Q: What does rev-vdW-DF2 give for the band of the Si-O stretch of OH bonded to Si (mixed with the motion of the slab's own bonds; the higher in wavenumber of 2 such; one mode per cell) at the reacting site before the step O-H* + Si(nPr)Cl3 → O-Si(nPr)Cl2* + HCl on OH-terminated amorphous SiO$_2$ (4.1 OH nm⁻²) (1.5 nm² surface cell) (remark: one small patch, and a learned potential made the glass)?
A: The mean length of the stretching bonds is 1.634 Å.

Q: What does r2SCAN+rVV10 give for the band of the antisymmetric C-H stretch of CH2 bonded to C and N (one mode per cell) at the reacting site after the step Hf(NEtMe)4 → Hf(NEtMe)3* + NEtMe* on bare β-Si3N4(0001) (1.5 nm² cell) (remark: the product may have lower forms)?
A: The mean length of the stretching bonds is 1.106 Å and the Cartesian force constant between the bond's two atoms (along the bond) is 26.2 eV/Å².

Q: What does PBEsol give for the band of the antisymmetric C-H stretch of CH3 bonded to N (the lower in wavenumber of 2 such; one mode per cell) at the reacting site after the step O-H* + SiMe2(NMe2)2 → O-SiMe2(NMe2)* + HNMe2 on hydroxylated ($\bar{1}$11)-oriented monoclinic HfO$_2$ surface with 2.3 × 10¹⁴ terminal and 2.3 × 10¹⁴ bridging OH per cm² (1.3 nm² surface cell) (remark: the product may have lower forms)?
A: The mean length of the stretching bonds is 1.107 Å.

Task: estimate the rev-vdW-DF2 result for the band of the Si-H stretch of SiH bonded to three Si (one mode per cell) at the reacting site after the step GeH4(g) → GeH3* + H* (at the two atoms of one dimer (bare Si and bare Si)) on bare Si(001) slab with the (2×1) reconstruction (2.4 nm² surface cell) (remark: the product may have lower forms).
Answer: mean length of the stretching bonds 1.506 Å